DFT results

r2SCAN meta-GGA run on Σ3 (111)[1-10] symmetric tilt grain boundary in bcc Mo, pulled along its normal at 0 K with the lateral lattice held, 30-site bicrystal 4.5 Å across at its narrowest with boundaries 14 Å apart, 520 eV cutoff, strain counted from the clean bicrystal's length, tension positive finished: stress along the loading direction at 0% strain = -0.2 GPa, stress along the loading direction at 3% strain = 8.6 GPa, stress along the loading direction at 6% strain = 16.3 GPa, stress along the loading direction at 9% strain = 22.5 GPa, stress along the loading direction at 12% strain = 27.7 GPa, stress along the loading direction at 15% strain = 31.8 GPa
RPBE run on Σ5 (210)[001] symmetric tilt grain boundary in fcc Al, pulled along its normal at 0 K with the lateral lattice held, 32-site bicrystal 4.0 Å across at its narrowest with boundaries 15 Å apart, 450 eV cutoff, strain counted from the clean bicrystal's length, tension positive finished: stress along the loading direction at 0% strain = 0.1 GPa, stress along the loading direction at 3% strain = 2.7 GPa, stress along the loading direction at 6% strain = 4.9 GPa, stress along the loading direction at 9% strain = 6.7 GPa, stress along the loading direction at 12% strain = 7.5 GPa, stress along the loading direction at 15% strain = 8.2 GPa
RPBE run on interstitial O at the Σ5 (210)[001] symmetric tilt grain boundary in fcc Cu, one O atom per 0.14 nm² of boundary, pulled along its normal at 0 K with the lateral lattice held, 30-site bicrystal 3.6 Å across at its narrowest with boundaries 12 Å apart, strain counted from the clean bicrystal's length, tension positive (remark: not fully relaxed; a rearranged structure's, as it has already given way in part) finished: stress along the loading direction at 12.75% strain = 4.7 GPa, stress along the loading direction at 13.5% strain = 4.5 GPa, stress along the loading direction at 15% strain = 5.0 GPa